Within DFT-PBEsol, MgZn2Se3 in P3m1, trigonal (remark: without LO-TO splitting) is found to have a highest-frequency Γ mode without LO–TO splitting of 327 cm-1. Within PBE+D3(BJ), CdHgCl4 in C2/m (remark: without LO-TO splitting) is found to have a highest-frequency Γ mode without LO–TO splitting of 218 cm-1. Ru2Co3Ni3 in P-4m2, tetragonal was studied in SevenNet-l3i5 (machine-learned potential) (remark: without LO-TO splitting), where its highest-frequency Γ mode without LO–TO splitting equals 294 cm-1. Within PET-MAD-S 1.6 (machine-learned potential), ordered Ta0.5Nb0.5P in P-6, hexagonal (remark: without LO-TO splitting) is found to have a highest-frequency Γ mode without LO–TO splitting of 418 cm-1. SnSi2Ge3 in Imm2, orthorhombic ((001) biaxial strain, ε = -2.4%) was studied in DFT-PBEsol (remark: without LO-TO splitting), where its highest-frequency Γ mode without LO–TO splitting equals 411 cm-1. Within SevenNet-0+D3(BJ) (machine-learned potential), Zn4S2SeTe in P3m1 (remark: without LO-TO splitting) is found to have a highest-frequency Γ mode without LO–TO splitting of 281 cm-1. Within DFT-PBEsol, In2GaPSb2 in I-4m2 (+2% uniaxial strain along [001]) (remark: without LO-TO splitting) is found to have a highest-frequency Γ mode without LO–TO splitting of 284 cm-1. CsCl-type CoTi was studied in DFT-PBE (remark: without LO-TO splitting), where its highest-frequency Γ mode without LO–TO splitting equals 229 cm-1.